MACE-MPA-0 (machine-learned potential) predicts that the CoY₃ (001) surface (space group Pnma) (15.4 Å film) has a surface energy σ of 0.95 J/m^2.
HSE06 predicts that Sc3VRu4 (space group P4/mmm) has a calculated E_g of 0.00 eV.
r²SCAN+D3(BJ)-ATM predicts that the neutral vanadium self-interstitial in P₂RbS₇V (space group C2) (33-atom cell, from the pure elements) (remark: doubtful: a label or description may not fit the structure that was computed) has a defect formation enthalpy ΔH_f of 0.06 eV.
PBEsol gives a Ba-for-La substitution (Ba_{La}) in ILaNa₂O₆ (space group R3̄) (1 in 7) a total spin moment per cell of 0.999 Bohr magnetons and a largest local spin magnetic moment μ_spin of 0.037 Bohr magnetons.
PBEsol predicts that the BiTeU (001) surface (space group P4/nmm) (8.9 Å film) has a work function φ of 4.10 eV.
r²SCAN predicts that a Te-for-I substitution (Te_{I}) (next to 1 Bi, 4 I, 4 O and 4 Y) in a sheet of BiI₂O₂Y (1 in 8) (remark: doubtful) has a work function φ of 6.37 eV.
r²SCAN+SOC gives AsBiLa₄PTe (space group P2/m) (remark: doubtful: it includes the strain energy of another functional's geometry) a mixing energy relative to La₄BiAs₂Te and La₄BiP₂Te in the P2/m structure of 0.226 meV per atom.
r²SCAN predicts that SrBiO3 (space group R3) has an enthalpy of formation of -1.99 eV atom⁻¹.